DFT results

Compound; Theory; W_sep [J m-2]; Minimum interfacial distance [angstrom]; Potential step due to the interface dipole [eV]
P212121 BeO2H2(001) on I4/mmm CaO2(001); r²SCAN+rVV10; 0.662; 1.71; 1.17